With MACE-MPA-0 (machine-learned potential), we obtain for a neutral barium vacancy (VBa) in As2 Ba1 Cu1 Mg1 in I-4m2 (25-atom cell, from the pure elements) a formation energy of 3.53 eV.

With MS-B86bl, we obtain for the (11-20) surface plane of As2 Pt1 Rb4 in R-3m (5.8 Å film) a computed band gap of 0.00 eV.

With HSE06, we obtain for cobalt arsenide sulfide in P213 a median energy of the optical transitions of 4.535 eV.

Calculations on Co1 Fe2 in P-3m1 with HSE06 yield a volume of 12.0 Å³ per atom.

Calculations on a neutral aluminum vacancy (VAl) (6-fold site) in Al6 Ru5 in C2/m (33-atom cell, Al-rich) with r2SCAN+D3(BJ)-ATM yield a formation energy of 4.18 eV.

Calculations on the (101) surface plane of Pd1 Tl2 in I4/mcm (6.5 Å film) with SG4 yield a work function of 3.77 eV.

Calculations on a nanosheet of Mo2 S1 Se2 Te1 with HSE06 yield a computed widest gap near the Fermi level of 1.820 eV and a computed gap between filled and empty levels of 1.820 eV.

Calculations on iron replacing copper (FeCu) in Co1 Cu1 Pd1 Pt1 in P4mm (1 in 8) with r²SCAN yield a lattice constant a of 2.724 Å, a lattice constant c of 7.193 Å, a mean distance from the doped site to its 12 nearest neighbours of 2.670 Å and a change in volume per atom of 0.390 %.

With GGA-PBEsol, we obtain for the (001) surface plane of Ca1 Mg4 Pd2 in P42/mnm (11.0 Å film) a work function of 3.76 eV.

Calculations on Ti3Si in Cmcm with r2SCAN+SOC yield a density of states within about 0.4 eV of the Fermi level of 0.910 states/eV per atom.

With HSEsol, we obtain for a neutral cobalt vacancy (VCo) in Co2 Sc1 in Fd-3m (24-atom cell) (remark: doubtful: the cells may be in different spin or electronic states, so their differences needn't come from the stated change) a density of states within about 0.4 eV of the Fermi level of 0.407 states/eV per atom, a spin polarisation near the Fermi level of -14.08 %, a net spin moment of the cell of 17.37 μB and a largest spin moment on one atom of 1.833 μB.

With LAK, we obtain for the (110) surface of NbN in I41md (4.1 Å film) (remark: doubtful: it includes the strain energy of another functional's geometry) a surface energy of 2.49 J/m².